compound  space group  measured  theory  remark  E_form [eV/atom]
CeRh3  Pm-3m  -  MS2  -  -0.60
ferroelectric sodium nitrite  -  formation enthalpy -85.9 kcal/mol (298 K)  LAK  -  -0.97
cubic GaV4S8  -  -  revPBE  -  -0.86
B20 RuGe  P213  -  revTPSS  -  -0.38
CuV2S4  Fd-3m  -  optB86b-vdW  -  -0.85
Ta5Ge3  I4/mcm  -  r2SCAN-L  -  -0.33
gadolinium aluminate perovskite  -  formation enthalpy -1785 kJ/mol (perovskite, 298 K)  RPBE  -  -3.04
Th7Rh3  P63mc  formation enthalpy -757.3 kJ/mol (hexagonal, 298 K)  BEEF-vdW, with its ensemble's spread  -  -0.58
Ca5(PO4)3F  P63/m  formation enthalpy -13744 kJ/mol for Ca10(PO4)6F2 (apatite, 298.15 K)  vdW-DF-cx  -  -3.12
PbBi2S4  Pnma  -  HSE06  it relaxed far from the starting structure  -0.41
HoAu2  I4/mmm  -  AM05  -  -0.87
chalcopyrite ZnSnP2  I-42d  formation enthalpy -86.6 kJ/mol  OFR2  -  -0.24